At the PBEsol level, a substitutional selenium impurity at the nitrogen site in SiN2 in Pa-3, No. 205 (1 of 16 replaced) shows a calculated widest gap near the Fermi level of 2.590 eV and a calculated gap between filled and empty levels of 0.159 eV.

According to PBEsol, the (0001) facet of iron (Fe) in R-3m, No. 166 (d_slab = 19.3 Å) has a surface energy of 3.14 J/m2. Experimentally, Fe (phase not stated) has a mean surface energy of 2 J/m² (high temperature, creep of wires).